1. CaZnGe [P-6m2]: DFT-PBEsol D(E) averaged from about 0.4 eV below to about 0.4 eV above EF 0.299 states/eV per atom
2. Pt₂CuIn [I4/mmm, No. 139], neutral Cu monovacancy (VCu), cell size N_atoms = 32: r²SCAN+SOC D(E) averaged from about 0.4 eV below to about 0.4 eV above EF 0.319 states/eV per atom